compound	case	functional	remark	surface stress f along the 6.73 Å cell axis (f > 0 for tension) [N/m]	tension-positive surface stress at right angles to the cell's 6.73 Å side [N/m]	abs. shear surface stress (along the 6.73 Å cell axis) [N/m]
m-Hf<sub>0.5</sub>Zr<sub>0.5</sub>O<sub>2</sub> (-111) slab in vacuum (P21/c, 5 cation layers)	Hf/Zr alternating plane by plane, after adsorption of 1 H<sub>2</sub>O per side per 44 Å² cell	r2SCAN+rVV10	not checked against measurements	2.40	2.80	0.07